With r²SCAN+rVV10, we obtain for palmierite-type Ba3V2O8(01-12)/perovskite CaSnO3(001) a work of separation W_sep of 1.25 J/m^2, a minimum interfacial distance of 2.36 Å and an interface dipole Δ of -1.15 eV.
With r²SCAN+rVV10, we obtain for trigonal Te(10-10)/trigonal B2O3(01-11) a work of separation W_sep of 0.22 J/m^2, a minimum interfacial distance of 3.20 Å and an interface dipole Δ of 0.08 eV.
With r²SCAN+rVV10, we obtain for Cu(111) on Sn-ended CaSnO3(010) (orthorhombic perovskite structure) an interfacial separation of 1.71 Å.
With DFT-r2SCAN, we obtain for PtSb on top of c-BN(110) an interfacial energy per unit area (γ_int) of 3.46 J/m^2.
Calculations on an α-V3S(110)/tetragonal Ga2AsP(100) [zincblende (110)] stack with r²SCAN+rVV10 with HSE06 band edges (remark: this method failed a lab check: a barrier's change between two metals on one substrate) yield an Ec − EF at the interface of 0.99 eV and an EF − Ev at the interface of 0.77 eV.
With DFT-r2SCAN, we obtain for the Nb3Mg/a-HfO2 interface (remark: a learned potential made the glass) an electrode work function (WF) after interface cleavage of 3.458 eV and a work of separation W_sep without relaxation of 2.262 J/m^2.
With DFT-r2SCAN, we obtain for the crystalline CuPt/a-Al2O3 interface, with 2 interfacial O atoms per nm² (remark: a learned potential made the glass) an electrode work function (WF) after interface cleavage of 5.923 eV and a work of separation W_sep without relaxation of 1.710 J/m^2.
Calculations on TaSi2 on top of 6H-SiC(0001) with DFT-r2SCAN yield an interfacial energy per unit area (γ_int) of 2.55 J/m^2.
Calculations on the orthorhombic ScAlO3(001)/trigonal SrMg2N2(10-11) heterojunction with r²SCAN+rVV10 with HSE06 band edges yield a hole barrier from ScAlO3 into SrMg2N2 of -3.29 eV and an electron barrier from SrMg2N2 into ScAlO3 of 0.30 eV.
With r²SCAN+rVV10, we obtain for Pm-3m MgAu(111) on Cmcm CaAg(010) a work of separation W_sep of 1.93 J/m^2, a minimum interfacial distance of 2.81 Å and a contact potential difference Φ(MgAu) − Φ(CaAg) of 1.59 eV.
Calculations on P6/mmm YSi2(11-20) on P63/mmc MoTe2(0001) with r²SCAN+rVV10 with HSE06 band edges (remark: this method failed a lab check: a barrier's change between two metals on one substrate) yield an Ec − EF at the interface of 0.21 eV and an EF − Ev at the interface of 1.00 eV.
With r²SCAN+rVV10 with HSE06 band edges, we obtain for a monoclinic TaAs2(10-1)/orthorhombic Ag2SiO3(001) stack (remark: this method failed a lab check: a barrier's change between two metals on one substrate) an Ec − EF at the interface of 0.32 eV and an EF − Ev at the interface of 1.70 eV.
With dielectric-dependent PBE0, we obtain for a-Zr0.6Ge0.4O2/Si (remark: a learned potential made the glass; this method failed its lab check) a theoretical band gap of the dielectric of 6.122 eV.
With r²SCAN+rVV10, we obtain for Cmcm ZrSi(010) on Fm-3m NiO(100) a minimum interfacial distance of 1.77 Å and an interface dipole Δ of 0.49 eV.
Calculations on Au(111) on CuAlO2(01−12) (delafossite structure) with r²SCAN+rVV10 (remark: this method failed a lab check: a work of adhesion's change between two substrates) yield a work of separation W_sep of 0.90 J/m^2, a work of adhesion (capped at twice the metal surface energy) of 0.90 J/m^2 and a wetting angle θ of 105 deg.
Calculations on tetragonal TaO2(110)/cubic PbTiO3(100) with r²SCAN+rVV10 (remark: this method failed a lab check: work of separation) yield a work of separation W_sep of 1.94 J/m^2.
Calculations on TiTe on top of Si(110) with r²SCAN with HSE06 band edges (remark: this method failed its lab check) yield an Ec − EF at the interface of 0.39 eV and an EF − Ev at the interface of 0.73 eV.
With r²SCAN+rVV10, we obtain for rock-salt NdTe(100)/TaN(10-10) [P-6m2] a work of separation W_sep of 1.75 J/m^2, a minimum interfacial distance of 2.55 Å and a contact potential difference Φ(NdTe) − Φ(TaN) of -2.56 eV.
With r²SCAN with hybrid band edges, we obtain for a-Ta0.7Lu0.3O2.2/SiGe (remark: a learned potential made the glass; this method failed its lab check) a ΔEc (barrier for electrons) of 1.178 eV and a ΔEv (barrier for holes) of 3.538 eV.
Calculations on the WSTe/PtSSe vdW heterojunction with r²SCAN+rVV10 yield an interface binding energy of 16.32 meV/Å², an interlayer spacing of 3.72 Å and an interface dipole Δ of -0.146 eV.
Calculations on B in place of Si at the interface of C49-TiSi2(010) on Si(001) (1.69×10¹⁴ per cm²) with DFT-r2SCAN (remark: another sort of site lies lower; the contact is strongly strained; an idealized interface; this method failed its lab check) yield a site energy w.r.t. the main interface site (substitutional, bulk-like Si) of 0.58 eV, an energy for Si-site substitution in the sixth atomic plane of Si with respect to the main interfacial site of 0.44 eV, a substitutional impurity energy in the third atomic plane of silicon, referenced to the principal interface site of 0.11 eV, an energy difference ΔE (substitutional site in the 2nd Si atomic plane minus main interfacial site) of 0.00 eV, an energy with respect to the main interfacial site when replacing Si in the first atomic layer of silicon of 0.13 eV and an energy of the interstitial configuration at the interface, measured from the primary interface site of -0.92 eV.
Calculations on orthorhombic ZrSi(010)/tetragonal Si3Ge(110) [diamond structure (100)] with r²SCAN+rVV10 yield a minimum interfacial distance of 2.44 Å and an interface dipole Δ of -0.53 eV.
Calculations on rock-salt NdSb(100)/cubic InAs(110) with r²SCAN+rVV10 (remark: this method failed a lab check: work of separation) yield a work of separation W_sep of 0.52 J/m^2.
Calculations on Sn(100) on AlF3(10−10) (rhombohedral trifluoride structure) with r²SCAN+rVV10 (remark: this method failed a lab check: a work of adhesion's change between two substrates) yield a work of separation W_sep of 0.15 J/m^2, a work of adhesion (capped at twice the metal surface energy) of 0.15 J/m^2 and a wetting angle θ of 139 deg.
With DFT-r2SCAN, we obtain for substitutional P on the N site at the Pt(001)/GaN(0001) interface (1.42×10¹⁴ per cm²) (remark: carriers limit the shift; a lone dopant may differ; an idealized interface; this method failed its lab check on Si and Ge) a dopant-induced shift of the electron Schottky barrier of -1.06 eV.
Calculations on PtSi on top of 4H-SiC(0001) with r²SCAN with HSE06 band edges (remark: this method failed its lab check) yield an Ec − EF at the interface of 1.73 eV and an EF − Ev at the interface of 1.40 eV.
Calculations on the cubic NaCl(100)/trigonal MgO2H2(0001) heterojunction with r²SCAN+rVV10 with HSE06 band edges yield a hole barrier from NaCl into MgO2H2 of -1.49 eV and an electron barrier from MgO2H2 into NaCl of -1.35 eV.
With r²SCAN with HSE06 band edges, we obtain for La on CdS(000-1) (remark: this method failed a lab check: a barrier's change between two contacts on one III–V crystal; this method failed a lab check: a barrier's change between two nitrides or other such compounds on Si or Ge) an Ec − EF at the interface of -0.42 eV and an EF − Ev at the interface of 2.58 eV.
With r²SCAN with HSE06 band edges, we obtain for YSi on top of Si(110), with interfacial In (remark: this method failed its lab check) an Ec − EF at the interface of 0.60 eV and an EF − Ev at the interface of 0.52 eV.
With r²SCAN+rVV10, we obtain for Heusler Co2FeGa(110)/orthorhombic Sc2Te3(001) (remark: this method failed a lab check: work of separation) a work of separation W_sep of 1.82 J/m^2.
With r²SCAN+rVV10 with HSE06 band edges, we obtain for a hexagonal AuSn(10-10)/tetragonal CuInS2(101) stack (remark: this method failed a lab check: a barrier's change between two metals on one substrate) an Ec − EF at the interface of 0.39 eV and an EF − Ev at the interface of 0.80 eV.
Calculations on a tetragonal CuAl2(211)/rhombohedral B6As(10-11) stack with r²SCAN+rVV10 with HSE06 band edges (remark: this method failed a lab check: a barrier's change between two metals on one substrate) yield an Ec − EF at the interface of 1.29 eV and an EF − Ev at the interface of 2.10 eV.